DFT results

Compound; Symmetry; Method; Magnetic moment [μB per atom]
LiLuHfTe4; P2/m; DFT-r2SCAN; 0.00